At the HISS level, Ta2Se5 [Pmmn] shows a calculated band gap of 1.58 eV.

According to GGA-PBEsol, CrAu3 [Pm-3m] (spins up-up-down) has a calculated band gap of 0.00 eV.